## Al [Fm-3m], Mn on Al's site
GGA-PBEsol results
remark: it may have changed its form; this method missed its lab check
formation energy shift under -2% in-plane biaxial strain on (111): -120 meV

## Ag, substitutional W (W_Ag)
GGA-PBEsol results
remark: it may have changed its form; this method missed its lab check
formation energy shift under -2% in-plane biaxial strain on (111): -6 meV